Computed values

With DD-PBE0 on HSE06 geometries, we obtain for Mg on Al's site next to Mg on Al's site in alpha-Al2O3 in R-3c (charge -1, spin 1/2, about C1 symmetry) a sum of Al atomic spin populations of -0.01 electrons, a sum of Mg atomic spin populations of 0.00 electrons and a sum of O atomic spin populations of 1.01 electrons.